Computed values

r2SCAN run on ScTaP2 in R-3m, on the lattice of ScZrP2 finished: mean distance to the nearest neighbour = 2.624 Å, mean distance from the Ta site to its 6 nearest neighbours = 2.599 Å
r2SCAN run on Zn2SnGeP4 in I-4, no. 82, +1.2% shear strain between [100] and [001] finished: mean distance to the nearest neighbour = 2.370 Å, shortest distance from P to its first shell of neighbours = 2.339 Å, longest distance from P to its first shell of neighbours = 2.513 Å
r2SCAN run on hcp aluminum in P63/mmc, no. 194, +1.6% uniaxial strain along [0001], other dimensions held finished: mean distance to the nearest neighbour = 2.825 Å, shortest distance from Al to its first shell of neighbours = 2.825 Å, longest distance from Al to its first shell of neighbours = 2.866 Å
r2SCAN run on LaPdCuZn in R3m, -3.6% biaxial strain in the (11-20) plane, other dimensions held finished: mean distance to the nearest neighbour = 2.593 Å, shortest distance from Cu to its first shell of neighbours = 2.472 Å, longest distance from Cu to its first shell of neighbours = 3.078 Å
HSE06+D3 run on 1T-platinum(IV) sulfide in P-3m1, no. 164, +3% biaxial strain in the (10-10) plane, other dimensions held finished: mean distance to the nearest neighbour = 2.373 Å, shortest distance from S to its first shell of neighbours = 2.373 Å, longest distance from S to its first shell of neighbours = 2.391 Å
r2SCAN run on BaScIn2 in P4/mmm, no. 123, on the lattice of BaYIn2 finished: mean distance to the nearest neighbour = 3.278 Å, mean distance from the Sc site to its 8 nearest neighbours = 3.208 Å
HSE06 run on sodium hexafluoroniobate in Fm-3m, no. 225, on the lattice of InNbF6 finished: mean distance to the nearest neighbour = 2.018 Å, mean distance from the Na site to its 6 nearest neighbours = 2.806 Å
r2SCAN run on V3IrGeSi3 in R3, no. 146, on the lattice of Co3IrGeSi3 finished: mean distance to the nearest neighbour = 2.323 Å, mean distance from the V site to its 13 nearest neighbours = 2.587 Å
r2SCAN run on gamma-tungsten(VI) oxide, at 5 GPa (remark: doubtful: two programs disagree under PBEsol) finished: mean distance to the nearest neighbour = 1.788 Å, shortest distance from O to its first shell of neighbours = 1.766 Å
PBEsol run on FeAgO4 in I-4, no. 82, on the lattice of RuAgO4 finished: mean distance to the nearest neighbour = 1.716 Å
r2SCAN run on RbKBr2F2 in Cmcm, +3% biaxial strain in the (100) plane, other dimensions held finished: mean distance to the nearest neighbour = 2.557 Å, shortest distance from F to its first shell of neighbours = 2.493 Å, longest distance from F to its first shell of neighbours = 2.888 Å
r2SCAN run on hexagonal MnCoGe in P63/mmc, no. 194, +3% uniaxial strain along [11-20], other dimensions held finished: mean distance to the nearest neighbour = 2.462 Å, shortest distance from Co to its first shell of neighbours = 2.361 Å, longest distance from Co to its first shell of neighbours = 2.746 Å
HSE06 run on Ba2MgTeO6 in C2/m, on the lattice of Sr2MgTeO6 finished: mean distance to the nearest neighbour = 2.095 Å, mean distance from the Ba site to its 12 nearest neighbours = 2.800 Å
r2SCAN run on WTi2VC4 in Pmm2, no. 25, on the lattice of WMo2VC4 finished: mean distance to the nearest neighbour = 2.131 Å, mean distance from the Ti site to its 6 nearest neighbours = 2.205 Å
HSE06 run on ordered InP0.75As0.25 in P3m1, no. 156, +2.4% uniaxial strain along [0001], other dimensions held finished: mean distance to the nearest neighbour = 2.588 Å, shortest distance from P to its first shell of neighbours = 2.580 Å, longest distance from P to its first shell of neighbours = 2.602 Å
r2SCAN run on BeTe in F-43m, -2.25% uniaxial strain along [110], other dimensions held finished: mean distance to the nearest neighbour = 2.424 Å, shortest distance from Be to its first shell of neighbours = 2.424 Å, longest distance from Be to its first shell of neighbours = 2.443 Å